α-quartz SiO$_{2}$(10$\bar{1}$0) with a vicinal silanol density of 7.6 nm⁻², etch step (*O)3Si(OH) + HF(g) + NH3(g) → (*O)2SiF(OH) + *OH + NH3(g) (HF breaking the Si-O back bond, with NH3 as the proton's relay), 1.31 nm² cell; RPBE//r2SCAN+rVV10 (remark: not checked against measurements; a proton is already shared or passed in the adsorbed state); E(slab with both reactants co-adsorbed) − E(slab) − ΣE(isolated molecules) -0.96 eV